Computed values

crystal, case, functional, remark, O 1s XPS binding energy referred to the vacuum level of the surface before adsorption and calibrated to a single measured peak [eV], oxygen 1s core-electron binding energy shift (ΔCEBE) from the same level in the substrate [eV]
a-SiO2 functionalized with OH at 4.1 groups/nm², "O atom (bonded to C and Ti; one of 3 alike) of intact adsorbed Ti(OMe)4, coverage 0.69 × 10¹⁴ cm⁻²", PBEsol ΔSCF on r2SCAN+rVV10 geometries, "its lab check passed, but had no case like this; one small patch, and a learned potential made the glass; the surface is metastable, as it has a lower form", 537.23, -0.94
hydroxylated (001) surface of monoclinic HfO2 with 7.6 bridging OH groups per nm², "surface O atom (bonded to H and 2 Hf, and to Hf of the adsorbate; 0.2 Å above the adsorbate-free surface's top heavy atom) beside the adsorbed product of the step O-Hf(NEtMe)3* + H2O → O-Hf(NEtMe)2(OH)* + HNEtMe (earlier: Hf(NEtMe)4 binds at O-H and loses NEtMe as HNEtMe), coverage 0.95 × 10¹⁴ cm⁻²", HSE06 ΔSCF on r2SCAN+rVV10 geometries, "its lab check passed, but had no case like this; the product may have lower forms", 537.37, 2.06